Simulation summary

We ran DFT (PBEsol) on HfV4CN4 [R3m] and found that its volume is 9.1 Å³ per atom.